Calculations on a silicon dopant on a phosphorus site (Si_P) in Ag2 Cu1 P1 Se4 in I-4 (1 in every 5 substituted) with DFT-r2SCAN yield a substitution energy of -1.03 eV.
Calculations on Er1 Fe2 Si2 in I4/mmm with MACE-MPA-0 (machine-learned potential) yield an E_f of -0.69 eV per atom.
Calculations on an Ag1 Ca1 Ge2(001) slab in Pnma (11.1 Å thick film) with DFT (LDA) yield a work function φ of 4.00 eV.
Calculations on a neutral gallium-on-indium antisite (Ga_In) (site 4 of 4) in As6 B1 Ga1 In4 in P1 (36-site supercell) with r²SCAN+D3(BJ) yield a theoretical HOMO-LUMO gap of 0.028 eV.
Calculations on Au1 C1 Ir1 Y2 in P4/mmm with r²SCAN+SOC yield an E_f of -0.85 eV per atom.
With DFT-HSE06, we obtain for a Cd1 Li1 P1 Se4(100) slab in I-4 (15.4 Å thick film) an average nearest-neighbour interatomic distance of 2.306 Å, a slab thickness between the outermost nuclei of 15.33 Å and a min. internuclear distance of 2.133 Å.
Calculations on MgPd4In3 in I4/mmm with MS-B86bl yield a density of states within about 0.4 eV of the Fermi energy of 0.345 states/eV per atom.
With DFT (LDA), we obtain for Hf2 Ni1 Pt1 Si2 in R3m a theoretical E_gap of 0.85 eV.
With PET-MAD-S 1.6 (machine-learned potential), we obtain for a neutral Sn vacancy in Ti2Ir2Sn in P4/mbm (30-atom cell, from the pure elements) a defect formation enthalpy ΔHf of 2.25 eV.
Calculations on a neutral nitrogen vacancy defect (Vac_N) (site 4 of 4) in Al3 As2 Ga3 N4 in P3m1 (36-site supercell, all Δμ = 0 relative to the elemental phases) with DFT-r2SCAN yield a defect formation enthalpy ΔHf of 3.05 eV.
Calculations on a neutral O vacancy (6-fold site) in Na2TlFeO4 in P2/m (32-atom cell) with DFT-r2SCAN yield a theoretical widest band gap in the vicinity of the Fermi level of 1.353 eV and a theoretical HOMO-LUMO gap of 1.353 eV.
With DFT-HSE06, we obtain for a platinum dopant on an aluminum site (Pt_Al) in 3R-copper aluminum dioxide (1 in every 16 substituted) a theoretical HOMO-LUMO gap of 1.352 eV, a total spin moment per cell of 1 μ_B and a largest on-site spin moment of 0.591 μ_B.
With sX-LDA, we obtain for Al1 Cs1 Te2 in C2/c a theoretical E_gap of 2.33 eV.
With DFT-HSE06, we obtain for Ag1 As1 Pb1 S3 in P21/c a theoretical lowest direct band-gap energy E_dir of 2.102 eV.
With HISS, we obtain for a zinc dopant on a gallium site (Zn_Ga) (4-fold site) in Ga3 Ir4 Ni1 Y2 in C222 (1 in every 9 substituted) a density of states within about 0.4 eV of the Fermi energy of 0.382 states/eV per atom.
With DFT-HSE06, we obtain for a vanadium dopant on a titanium site in C4 Si3 Ti1 in Amm2 (1 in every 6 substituted) a substitution energy of 0.65 eV.